Simulation summary

At the HSE06 level, interstitial carbon in 4H-carborundum (P6₃mc) (4H, q = 0, S = 1, approx. Cs point group) shows a summed spin population Σρ(C) of 1.62 electrons and a summed spin population Σρ(Si) of 0.38 electrons.